first intermediate in the aqueous cleavage of the Si-O bond of Si(OSiH3)F2-OSiH3 (a cluster model of SiO2) by two HF, 3 further explicit waters, etchant at 1 mol/L, its parts already together, associative path; at this point: adduct by ωB97M-V/SMD//B3LYP-D4 -> Wiberg bond order between the central Si and the leaving O 0.67, IAO atomic charge at the Si centre 2.00 e, charge of the departing O atom in the intrinsic atomic orbital basis -1.00 e